Calculated properties

We ran MACE-MPA-0+D3(BJ) (machine-learned potential) on the V$_{\mathrm{Se}}^{×}$ defect (next to 3 Mo) in ordered W$_{0.5}$Mo$_{0.5}$Se$_{2}$ (space group #187) (24-atom cell, from the pure elements) and found that its formation energy E$_{f}$ is 2.9 eV. When Zn3CdO4 (space group P-43m) is calculated with r²SCAN, the heat of formation is -1.5 eV atom⁻¹. When a (11-20)-oriented surface of ordered Ga$_{0.5}$Al$_{0.5}$N (space group #156) (7.9 Å film) is calculated with HSE06@PBE, the calculated band gap E$_{g}$ is 3.3 eV. We ran AM05 on ordered Ga$_{0.25}$Sc$_{0.75}$N (space group #47) and found that its calculated maximum bandgap in the neighbourhood of the Fermi energy is 0.403 eV and its calculated electronic gap between occupied and empty levels is 0.403 eV. We ran PBE+D3 on an isolated sheet of Bi4 Br1 Cl3 O4 (space group #38) (2 layers) and found that its VBM depth below vacuum is 7.3 eV. When a (10-10)-oriented surface of Hf5 Sc1 (space group #189) (19.1 Å film) is calculated with SevenNet-l3i5 (machine-learned potential), the surface energy per unit area is 1.5 J/m². Experimentally, bulk BaS (Fm-3m) has a band gap of 4.0 eV. We ran WC on a (110)-oriented surface of rock-salt barium sulphide (8.9 Å film) and found that its calculated band gap E$_{g}$ is 2.0 eV. When Mo substituting for Mn in VMn (space group Pm-3m) (12.5% Mo) is calculated with PBE (remark: doubtful), the highest spin moment of any atom is 0.439 μ_B.